Task: estimate the revPBE result for cubic PbVO3 (Pm-3m) (no spin) (remark: doubtful: it includes the strain energy of another functional's geometry).
Answer: energy difference E − E<sub>FM</sub> (reference initialized as FM) 19.97 meV per V atom